First-principles data

Q: What does r2SCAN+SOC give for electrons in HfZr2Se6 (P-3m1) (remark: The undoped crystal's own electrons and holes change the coefficient by 10 μV/K or more up to 10¹⁹ per cm³ at 600 K and up to 10¹⁹ at 900 K, and the second set's often at heavier doping and lower temperature too. Those values hang on the gap, and on giving electrons and holes the same relaxation time. r2SCAN usually makes a gap too narrow. HSE06 gives these bands a gap of 0.82 eV)?
A: The maximum power factor per unit relaxation time (PF/τ) for Seebeck magnitudes ≥ 100 μV/K at room temperature is 16 ×10¹⁰ W/(m K² s).

Task: estimate the HSE06+SOC result for electrons in B6C (R-3m).
Answer: maximum power factor per unit relaxation time (PF/τ) for Seebeck magnitudes ≥ 100 μV/K at 600 K 11 ×10¹⁰ W/(m K² s)

Task: estimate the DFT (r2SCAN) result for Ba6Au2P (Pnnm).
Answer: principal component of the electric field gradient at the gold site 6.61 ×10²¹ V/m², EFG asymmetry parameter η at the Au site 0.02, magnitude of C_Q(Au) 87.5 MHz and highest ν_NQR(Au) 43.7 MHz

Task: estimate the r2SCAN+SOC result for HfCoB4 (Cmmm).
Answer: orbital magnetic moment of cobalt with spins along the b axis 0.029 μ_B and m_orb(Co) for M ∥ c 0.019 μ_B

Task: estimate the r2SCAN with HSE06 band edges result for V vacancy in Mg2V2O7 (P-1) (site 2i at 0.46 0.15 0.36).
Answer: acceptor level (0/-) above E_v 2.31 eV and acceptor level (0/-) below E_c 2.01 eV

Task: estimate the DFT (r2SCAN) result for Ca2Rh3IrSb4 (P-4m2).
Answer: Pugh ratio (K/G) 4.57

Task: estimate the r2SCAN+rVV10 result for RbY6C2Br12 (P-1).
Answer: magnetic moment per atom 0.0 Bohr magnetons per atom

Q: What does DFT (r2SCAN) give for La8IrGe2 (C2/m)?
A: The principal component of the electric field gradient at the iridium site is 10.5 ×10²¹ V/m², the EFG asymmetry parameter η at the Ir site is 0.96, the magnitude of C_Q(Ir) is 207 MHz and the highest ν_NQR(Ir) is 118 MHz.

Q: What does DFT (r2SCAN) give for Ca3Co2Cu2P4 (P-3m1) (remark: The state that began with all its spins parallel has lost its moments, and lies 21 meV per spin above this order in r2SCAN, which is far less than parallel spins do in the model. So its spins don't follow the model, and none of these values can be relied on)?
A: The Curie–Weiss temperature is -361 K.

Task: estimate the r2SCAN+rVV10 result for a film of Cd(0001) on rock salt-structured CaO(001).
Answer: interfacial distance 3.06 Å

Task: estimate the r2SCAN with HSE06's shift result for amorphous Ge15Te85 (remark: a learned potential made the glass; this method failed a lab check: Tauc gap, between like materials).
Answer: computed E_Tauc 0.645 eV

Task: estimate the DFT (r2SCAN) result for MgAu4 (I4/m).
Answer: principal component of the electric field gradient at the gold site -5.53 ×10²¹ V/m² and EFG asymmetry parameter η at the Au site 0.91

Task: estimate the r2SCAN+SOC result for TiFeNiPt (Pmmm).
Answer: magnetic anisotropy energy density 0.99 MJ/m³, magnetic anisotropy ΔE 0.32 meV per magnetic atom and magnetic anisotropy field H_K 5.9 T

Q: What does r2SCAN with HSE06 band edges give for the W_i defect in scheelite strontium tungstate (I41/a) (remark: further charges may be stable)?
A: The PL band width W(300 K) for electron capture by the +3 state is 0.59 eV.

Q: What does DFT (r2SCAN) give for La(SeO4)F (C2/m)?
A: The root-mean-square displacement of La along one axis at 298 K is 0.094 Å, the root-mean-square displacement of Se along one axis at 298 K is 0.095 Å, the root-mean-square displacement of O along one axis at 298 K is 0.142 Å and the root-mean-square displacement of F along one axis at 298 K is 0.177 Å.

Task: estimate the DFT (r2SCAN) result for DyCu3Mn4O12 (Im-3).
Answer: T_C (4f magnetic moments excluded) 303 K, MFA critical temperature neglecting the 4f magnetic moments 343 K, Curie-Weiss temperature Θ_CW (4f moments not included) 343 K, energy width of the spin-wave spectrum 89 meV, stiffness constant D in the magnon dispersion E = Dq² 338 meV Å² and magnetic exchange stiffness (A_ex) 7.1 pJ/m